Simulation summary

C₈H₁₄O₆Se₂ [P1̄] by PBEsol+D3 -> volume 8.6 Å³ per atom
V2MoSe8 [Cmm2] by PBEsol -> volume 28.6 Å³ per atom
RuPt₂AgCu₄ [R3̄m] by SevenNet-0 (machine-learned potential) -> volume 13.7 Å³ per atom
Yb4SiSe3 [Cmmm] by r²SCAN -> volume 24.8 Å³ per atom